* RbLaTa₂O₇ [P4/mmm], +2% biaxial strain in the (110) plane: DFT (r2SCAN) strain energy per atom 5.488 meV/atom, average in-plane normal stress (+ tensile, − compressive) 3.015 GPa
* AlInZr₂N₄ [Cmmm]: PET-OMat-S (machine-learned potential) incompressibility 189 GPa